GaDy4SbS9 (space group Aea2, #41)
functional: HSE06, corrected for spin-orbit coupling
remark: 4f levels left out
calculated Eg: 3.09 eV
expt.: band gap = 2.58 eV (orthorhombic)

columbite Nb2CaO6, geometry: r2SCAN
functional: DD-r²SCANH with spin-orbit coupling
calculated Eg: 6.23 eV